First-principles data

With r2SCAN ΔSCF on r2SCAN+rVV10 geometries, we obtain for an S atom (in CH3O3S; bonded to 3 O and C) of the adsorbed product of the step OH* + MeSO3H → O3SMe* + H2O on hydroxylated bixbyite Y2O3(111) surface with 3.1 bridging OH groups per nm² (θ = 0.52 nm⁻²) (remark: not checked against measurements; the product may have lower forms) a ΔBE(S 2p3/2) vs. S bonded to 3 O and C in CH3SO3H(g) of -1.66 eV, an initial-state part of the S 2p3/2 shift (relative to S bonded to 3 O and C in gaseous MeSO3H) of -0.36 eV and a final-state (screening) part of the S 2p3/2 shift (relative to S bonded to 3 O and C in gaseous MeSO3H) of -1.30 eV.